Calculated properties

1. InGaZnO4 in a low-density amorphous state at 4.75 g/cm³, H atom (neighbours Ga at 1.59 Å (which has 3 O), In at 2.33 Å (5 O); nearest O at 2.60 and 2.71 Å) at an O vacancy holding one H (charge +1; as H on metal; the missing O was bonded to 2 In and 1 Ga; nearest metals Ga at 1.8 Å, In at 2.3 Å, In at 2.4 Å, Ga at 3.3 Å and Zn at 3.4 Å): r2SCAN (remark: such values missed their lab check, which had only other elements; a learned potential made the glass) ²H QCC (C_Q) 0.079 MHz, asymmetry η_Q of the quadrupole coupling tensor 0.03